1. Fd3̄m Ge (111) deposited on P4₂/nmc HfO₂ (101), fit 2: r²SCAN+rVV10 W_sep 0.909 J/m², shortest interatomic distance across the interface 1.93 angstrom, interface dipole Δ 1.53 eV